First-principles data

Within harmonic transition-state theory on rev-vdW-DF2, the fragmentation of surface-bound MoO(OH)Cl₂ into surface-bound MoOCl₂ and OH on the (001) face of beta-Mo₂N terminated by molybdenum and nitrogen (remark: this method missed its lab check on barriers) is found to have a log10(k_1/s⁻¹), forward step, T = 200 °C of 1.5, a log10(k_1/s⁻¹), forward step, T = 300 °C of 3.6, a log10(k_1/s⁻¹), forward step, T = 400 °C of 5.1 and a log10 of the reverse rate constant in s⁻¹ at 300 °C, per site at unit coverages of 10.3.